Computed values

- Y₃ZrRh₄ (P4/mmm): PBEsol E_f -0.8 eV/atom
- ZrTa₃Sn₂ (Fmm2): SevenNet-0 (machine-learned potential) average volume per atom 21 Å³/atom